Calculated properties

When [In(CH4N2O)(H2O)5]3+ (solvent: water) (octahedral, singlet, ligand bound by 1 carbonyl O; ligand, in any protonation state: urea) is calculated with ωB97M-V/SMD//B3LYP-D4 with no outer waters, the Wiberg bond order from In to the ligand's carbonyl O is 0.41, the minimum indium–water Wiberg bond index is 0.30 and the largest In–O(water) Wiberg bond index is 0.32.